Calculations on Ga-site Ge ($\mathrm{Ge_{Ga}}$) in InGaSeTe (P$\bar{6}$m2, No. 187) (under -0.5% of biaxial strain in the (0001) plane (on the ordered crystal's own axes), 1 in 8) with PBE+D3(BJ) yield an energy of substitution of 1.3 eV.
With r2SCAN meta-GGA, we obtain for Pb substituting for Ga (site 1 of 2) in Ga2AlN3 (P63mc) (1 in 12) an energy of substitution of 4.6 eV.
Calculations on Sn-site Ag ($\mathrm{Ag_{Sn}}$) (site 1 of 4) in Sn$_{4}$Ge$_{2}$SeTe$_{5}$ (P3m1, No. 156) (1 in 12) with DFT (PBEsol) (remark: doubtful: it includes the strain energy of another functional's geometry) yield an energy of substitution of 0.7 eV.
With DFT (PBE), we obtain for Ge-site Sb ($\mathrm{Sb_{Ge}}$) (next to 1 Se and 5 Te) in Sn$_{4}$Ge$_{2}$Se$_{3}$Te$_{3}$ (Pm, No. 6) (1 in 4) (remark: doubtful: it includes the strain energy of another functional's geometry) an energy of substitution of 0.6 eV.